| Formula | Case | Method | Remark | Shortest bond from adsorbate Mo to surface W [Å] | Shortest bond from adsorbate Cl to surface W [Å] | Shortest bond from adsorbate O to surface W [Å] | Largest change in Mo-O bond length on adsorption [Å] | Largest change in Mo-Cl bond length on adsorption [Å] |
|---|---|---|---|---|---|---|---|---|
| MoO2Cl2 on bare WC(0001) (W termination) | coverage 1.14 per nm², intact | r2SCAN+rVV10 | partly dissociated, with a bond stretched by over 18%; at best metastable, as a reacted form is lower in r2SCAN+rVV10 | 2.69 | 2.55 | 2.00 | 0.394 | 0.123 |